DFT results

La$_{3}$ZnCdSn$_{2}$ in Imm2, no. 44
functional: rev-vdW-DF2
computed energy band gap: 0.00 eV